Computed values

Calculations on B on Al's site next to B on Al's site in wurtzite AlN (P63mc) (charge -1, spin 1/2, about C1 symmetry, nucleus: Al with 4 N at 1.90 to 1.96 Å, 3.06 Å from the atom with the most spin) with DD-PBE0 on HSE06 geometries (remark: this charge is never the stable one; the isotropic part lacks core polarization) yield an isotropic ²⁷Al hyperfine coupling a of 30.2 MHz and an axial ²⁷Al hyperfine coupling b (A∥ = a + 2b) of 1.75 MHz.